Calculated properties

Co1 Si1 V6(210) (Pm-3), ISPIN = 1; r2SCAN; surface energy: 2.8 J/m²
ZrGe2 (Cmcm), interstitial S; r2SCAN; volume that one added S atom takes up: 33.5 Å³; change of the cell's net moment with one S atom added: 0.00 μB